{"compound": "Ruddlesden-Popper Sr3Mo2O7", "space_group": "I4/mmm", "method": "r2SCAN", "volume [Å³ per atom]": 13.6}
{"compound": "Ti5B6", "space_group": "Cmmm", "method": "r2SCAN with the coupling to phonons", "γ (r2SCAN, with SOC correction if any) [mJ/(mol K²)]": 11.13}
{"compound": "scheelite-type SrMoO4", "method": "r2SCAN with independent particles and HSE06's gap, where absorption reaches 1 per μm", "E(α = 1 μm⁻¹) [eV]": 5.68}
{"compound": "LaAuO3", "space_group": "Pbcm", "method": "r2SCAN", "ΔHf [eV atom⁻¹]": -2.09}
{"compound": "K2MgSnTe4", "space_group": "I-42m", "method": "AMSET without the carriers' screening of phonons (r2SCAN's bands fitted to HSE06's, with spin-orbit coupling)", "p-type carrier mobility at 600 K computed with AMSET [cm²/(V s)]": 7, "p-type PF_max (AMSET, 600 K) [μW/(cm K²)]": 9.3, "thermoelectric power from AMSET for 10¹⁹ holes/cm³ at 600 K [μV K⁻¹]": 469, "peak p-type ZT at 600 K with an assumed lattice thermal conductivity": 0.44, "μh (AMSET, 600 K, second-best axis) [cm²/(V s)]": 7, "polar optical phonon scattering rate of holes in the pure crystal at 600 K [per ps]": 224.1}
{"compound": "Ti2AlC MAX phase", "space_group": "P63/mmc", "system": "(10-10) surface", "method": "PBEsol", "E_surf [J/m²]": 2.22}
{"compound": "orthorhombic LuGaO3", "method": "r2SCAN", "bulk modulus K [GPa]": 208}
{"compound": "ZrTi2O", "space_group": "Cmmm", "method": "r2SCAN", "volume [Å³ per atom]": 14.8}
{"compound": "B1 ZrN", "method": "phonons alone in r2SCAN, at 300 K", "electron mean free path λ at 300 K (r2SCAN) [nm]": 4.8}
{"compound": "Al2SbP", "space_group": "I-42d", "system": "start: r²SCAN", "method": "G0W0@r2SCAN", "minimum direct band gap Eg (G0W0 on r2SCAN) [eV]": 2.06, "r2SCAN-based G0W0 direct–fundamental gap difference [eV]": 0.00}
{"compound": "ScV2O6", "space_group": "Cm", "method": "HSE06, on the structure from r2SCAN+U", "high-frequency dielectric constant ε∞": 5.72}
{"compound": "CaRh2O4", "space_group": "Pnma", "method": "r2SCAN", "κph,a (300 K, r2SCAN BTE) [W m-1 K-1]": 7.53, "κ_lat,b (300 K, BTE, r2SCAN) [W m-1 K-1]": 25.89, "c-axis phonon thermal conductivity κph at T = 300 K (Boltzmann transport equation, r²SCAN meta-GGA) [W m-1 K-1]": 10.64, "cutoff MFP giving half of the total lattice thermal conductivity at 300 K by the BTE with the r2SCAN meta-GGA [nm]": 46.6, "lattice contribution to the thermal conductivity at 300 K (directional average, single isotope per element, r2SCAN + BTE) [W m-1 K-1]": 14.79, "4-phonon to total scattering rate ratio for heat-carrying modes (phonon BTE, r2SCAN, 300 K) [%]": 19.2}
{"compound": "Ti6IrAu", "space_group": "Pm-3", "method": "r2SCAN, intrinsic part, bands filled at 300 K", "remark": "without its moments", "SHC for spin along the spin-current direction (r2SCAN) [ħ/e S/cm]": 49, "r2SCAN SHC [ħ/e S/cm]": 183}
{"compound": "defect chalcopyrite CdAl2Se4", "space_group": "I-4", "method": "r2SCAN+rVV10", "density [g/cm3]": 4.48, "ΔE vs. competing phases [meV/atom]": -21, "cohesive energy [eV atom⁻¹]": 3.76, "experiment": "density = 4.5 g/cm³ (defect chalcopyrite, 298 K)"}
{"compound": "orthorhombic Ca3Mn2O7", "space_group": "Cmc21", "method": "r2SCAN+U", "phonon mean free path at 50% cumulative lattice thermal conductivity at 300 K (BTE, r2SCAN+U) [nm]": 39.8, "four-phonon contribution to the total scattering rate of heat-carrying phonons at 300 K (BTE, r2SCAN+U) [%]": 8.9}
{"compound": "LiMg3Hg", "space_group": "Cmcm", "method": "r2SCAN", "density [g/cm3]": 4.72, "ΔE vs. competing phases [meV/atom]": 22, "cohesive energy [eV atom⁻¹]": 1.64, "density of states at the Fermi level [per eV per atom]": 0.22}
{"compound": "CaAuP", "space_group": "P63/mmc", "system": "(11-22) facet", "method": "r2SCAN", "E_surf [J/m²]": 0.89}
{"compound": "La2Cu2Tl", "space_group": "Cmmm", "method": "PBEsol", "calculated VBM–CBM gap [eV]": 0.00}
{"compound": "Bi3SbTe6", "space_group": "P21/m", "method": "r2SCAN with independent particles and HSE06's gap, at long wavelengths", "IPA birefringence Δn(0) in the static limit": 0.679, "static refractive index in the independent-particle approximation": 4.34}
{"compound": "Sn2Te3", "space_group": "Pnma", "method": "r2SCAN", "net magnetic moment μ [μB per atom]": 0.00}
{"compound": "Na2MnSiO4", "space_group": "Pc", "method": "HSE06", "calculated VBM–CBM gap [eV]": 3.97}
{"compound": "ZnAl2O4 spinel", "space_group": "Fd-3m", "method": "r2SCAN+U", "net magnetic moment μ [μB per atom]": 0.00}
{"compound": "orthorhombic Ba2SiO4", "space_group": "Pnma", "method": "r2SCAN", "absolute ratio of negative- to positive-Grüneisen mode contributions to thermal expansion at 300 K, calculated with r²SCAN [%]": 0.00, "fully quasi-harmonic mean linear thermal expansivity at T = 300 K computed with r2SCAN [10⁻⁶/K]": 16.1, "absolute deviation from 5 × 10⁻⁶/K of the average CLTE between 300 and 1000 K, calculated with r²SCAN [10⁻⁶/K]": 10.47}
{"compound": "MgSc2Te4", "space_group": "Fd-3m", "method": "r2SCAN", "density [g/cm3]": 4.67, "ΔE vs. competing phases [meV/atom]": 4, "cohesive energy [eV atom⁻¹]": 4.02}
{"compound": "SnSi3Te4", "space_group": "R3m", "method": "r2SCAN+rVV10", "ΔHf [eV atom⁻¹]": 0.15}
{"compound": "GdCuO2", "space_group": "R-3m", "method": "HSE06", "maximum phonon frequency ω_max at Γ (HSE06, no NAC) [1/cm]": 665, "HSE06-calculated scattering efficiency S of the strongest Raman band above 50 cm⁻¹ [10⁻⁹ per cm and steradian]": 93.5, "sum of HSE06 scattering efficiencies of all Raman peaks above 50 cm⁻¹ excluding longitudinal optical phonons [10⁻⁹ per cm and steradian]": 101.0, "area of the most intense Raman band as a percentage of the total spectral area (HSE06) [%]": 93, "HSE06 Raman shift of the most intense line [1/cm]": 356}
{"compound": "S4N2", "space_group": "P42nm", "method": "HSE06", "calculated VBM–CBM gap [eV]": 2.30}
{"compound": "LiSi2N3", "space_group": "Cmc21", "method": "HSE06", "calculated minimum vertical gap between the valence and conduction bands [eV]": 6.98}
{"compound": "beta-Gd2B4O9", "method": "HSE06", "calculated minimum vertical gap between the valence and conduction bands [eV]": 7.27}
{"compound": "HgCd4Ga2Se8", "space_group": "I-4m2", "method": "r2SCAN+rVV10", "net magnetic moment μ [μB per atom]": 0.00}
{"compound": "anatase-type ZrO2", "system": "gap: G0W0", "method": "the Bethe-Salpeter equation (on r2SCAN's bands, from G0W0's gap)", "calculated optical gap (first bright exciton, based on the G₀W₀ band gap) [eV]": 5.88}
{"compound": "Mn3Zn11", "space_group": "Immm", "method": "r2SCAN", "remark": "the magnetic order is undecided", "net magnetic moment μ [μB per atom]": 0.00}